Calculated properties

r2SCAN + spin-orbit coupling predicts that Ta6WFe5 (Cmmm) has an anisotropy constant K of 1.03 MJ/m³, a magnetocrystalline energy of 0.23 meV per magnetic atom and a μ₀H_K of 8.9 T.
r2SCAN + spin-orbit coupling predicts that Co5Zn2GeB2 (P4/mbm) has an anisotropy constant K of 0.12 MJ/m³ and a magnetocrystalline energy of 0.019 meV per magnetic atom.
r2SCAN + spin-orbit coupling gives Mn6Fe7 (R-3m) an anisotropy constant K of -1.20 MJ/m³ and a magnetocrystalline energy of -0.096 meV per magnetic atom.
r2SCAN + spin-orbit coupling predicts that MnRuRhSn (F-43m) has an anisotropy constant K of 0.12 MJ/m³ and a magnetocrystalline energy of 0.047 meV per magnetic atom.